{"formula": "α-quartz silica", "case": "B-Cu pair (B_Si–Cu_i), charge -1, spin 1/2, about C2 symmetry, nucleus: O with 1 B at 1.51 Å, 1 Si at 1.61 Å and 1 Cu at 2.07 Å, 2.07 Å from the atom with the most spin, mean of 2 alike", "xc": "DD-PBE0 on HSE06 geometries", "remark": "this charge is never the stable one", "Fermi contact hyperfine coupling a_iso of ¹⁷O [MHz]": -9.70, "anisotropic ¹⁷O hyperfine coupling constant b (A∥ = a + 2b) [MHz]": -1.88, "¹⁷O quadrupolar coupling constant C_Q [MHz]": -5.83, "N↑ − N↓ in the atom's Voronoi cell [electrons]": 0.012}
{"formula": "amorphous InGaZnO4 of low density (5.53 g/cm³)", "case": "O atom (bonded to 2 Ga and 1 Zn; 2.80 Å from the defect) at an O vacancy (charge 0; the missing O was bonded to 1 In, 2 Ga and 1 Zn; nearest metals Zn at 1.5 Å, Ga at 1.7 Å, Ga at 2.3 Å, In at 2.4 Å and Ga at 3.7 Å)", "xc": "r2SCAN", "remark": "such values missed their lab check; a learned potential made the glass", "NQCC C_Q for ¹⁷O [MHz]": 4.98, "electric-field-gradient (EFG) asymmetry η": 0.39}
{"formula": "ferroelectric orthorhombic hafnium oxide", "case": "diffusion of interstitial Ti, path: the lowest for long-range travel along one line, charge +4", "xc": "HSE06", "remark": "not checked against measurements", "lowest principal value of the migration dipole tensor, P_saddle − ⟨P_ground⟩ with the ground state averaged over its orientations (positive when it dilates the lattice) [eV]": -17.0, "intermediate principal component of the activation elastic dipole, saddle point minus orientation-averaged ground state (positive if it expands the crystal) [eV]": -8.4, "max. principal value of the migration dipole tensor, transition state minus orientational average of the ground state (> 0 for expansion) [eV]": 12.7}